Calculated properties

compound; space group; system; functional; elastic strain energy [meV/atom]; mean biaxial stress (tension positive) [GPa]
WRu₄NiAl₂; R3̄m; +2.4% (101̄0) biaxial strain; PET-OMAD-S (machine-learned potential); 18.86; 9.147
In2AlGaSe4; P1; -1.6% biaxial strain in the (010) plane; PET-OMAD-S (machine-learned potential); 2.310; -0.905